Simulation summary

DFT (r2SCAN) predicts that CaS2O7 (C2, no. 5) has a magnetic moment per atom of 0.00 Bohr magnetons per atom. DFT (r2SCAN) gives Ba(N3)Cl (P21/m) a magnetic moment per atom of 0.00 Bohr magnetons per atom.